| crystal | symmetry | case | functional | computed minimum direct band gap [eV] |
|---|---|---|---|---|
| Cs2O6BrCl | Cm | - | PBE0@PBE | 6.380 |
| GaB2N2P | P3m1 | at a pressure of 8 GPa | HSE06@PBE | 1.807 |